Simulation summary

[r2SCAN+rVV10//rev-vdW-DF2] reaction RuCp2(g) + 1/2 [Al(N(CH3)2)3]2(g) → RuAl(s) + 2 CpH(g) + 3 CH3NCH2(g) + 1/2 H2(g) (remark: this method missed its lab check, putting depositions too far uphill): thermodynamic driving force as ΔG of reaction at 300 °C, each gas at 1 bar = 0.18 eV